Q: What does DFT (r2SCAN) give for Se substituting for As (next to 4 Ga) in InGaAsSb (P-4m2) (1 in 8) (remark: doubtful)?
A: The substitutional energy is 0.04 eV.

Task: estimate the r²SCAN-L result for Mg at the Cu position in strontium copper arsenide SrCu4As2 (No. 136) (substitution level 1/16) (remark: doubtful: it includes the strain energy of another functional's geometry).
Answer: substitutional energy -0.64 eV

Task: estimate the DFT-PBEsol result for K at the Ca position in AgAsCaO4 (No. 82) (substitution level 1/4).
Answer: substitutional energy 3.43 eV

Q: What does SOGGA11 give for Se substituting for Te in In3SbTe2 (C2/m) (1 in 10) (remark: doubtful: it includes the strain energy of another functional's geometry)?
A: The substitutional energy is 0.04 eV.

Task: estimate the r²SCAN+rVV10 result for Co at the Ru position in yttrium ruthenium phosphide YRuP (No. 189) (substitution level 1/9).
Answer: substitutional energy 0.84 eV

Q: What does PET-OMat-S (machine-learned potential) give for In at the Cd position in cesium magnesium cadmium phosphide Cs2MgCdP2 (No. 115) (substitution level 1/8)?
A: The substitutional energy is -0.04 eV.

Task: estimate the r²SCAN+rVV10 result for As substituting for Se in Ge2SSe (P3m1) (1 in 9) (remark: doubtful: it includes the strain energy of another functional's geometry).
Answer: substitutional energy 0.53 eV

Task: estimate the DFT-PBEsol result for Cr at the Fe position (site 2 of 3) in iron cobalt germanide Fe2Co3Ge (No. 164) (substitution level 1/12).
Answer: substitutional energy 0.13 eV